DFT results

Calculations on monoclinic Ga6AlInAs6Sb2 in Pm with r2SCAN+D3(BJ) (remark: doubtful: it includes the strain energy of another functional's geometry) yield a mixing enthalpy with respect to R3m Ga$_3$AlAs$_3$Sb and R3m Ga$_3$InAs$_3$Sb of -2.199 meV per atom.